DFT results

According to PET-MAD, on structures that it relaxed and DFT didn't, a CFe2ScSi(102) slab (Cmcm) (remark: on (102), O next to Sc, H to Fe) has a H2O dissociation final-state energy EFS (adjacent fragments, ML potential energies and geometries) of -0.56 eV.

At the PET-MAD, on structures that it relaxed and DFT didn't level, a Mo2TaTi2(11-20) slab (R-3m) (remark: on (11−20), O next to Ta and Ti, H to Mo, Ta and Ti) shows a H2O dissociation final-state energy EFS (adjacent fragments, ML potential energies and geometries) of -3.37 eV.

According to PET-MAD, on structures that it relaxed and DFT didn't, an AlMoSi(11-21) slab (P3212) (remark: on (11−21), O next to Al, H to Mo and Si) has a H2O dissociation final-state energy EFS (adjacent fragments, ML potential energies and geometries) of -1.39 eV.

At the PET-MAD, on structures that it relaxed and DFT didn't level, the (112) surface of YCu6Si2 (P4/mmm) (remark: on (112), O next to Y, H to Si) shows a H2O dissociation final-state energy EFS (adjacent fragments, ML potential energies and geometries) of -1.13 eV.

At the PET-MAD, on structures that it relaxed and DFT didn't level, an IrMgO4(010) slab (Cmmm) (remark: on (010), next to O) shows a H2O dissociation final-state energy EFS (adjacent fragments, ML potential energies and geometries) of 0.24 eV.

At the PET-MAD, on structures that it relaxed and DFT didn't level, the (100) surface of rock-salt NbC (Fm-3m) (remark: on (100), O next to Nb, H to C) shows a H2O dissociation final-state energy EFS (adjacent fragments, ML potential energies and geometries) of -0.23 eV.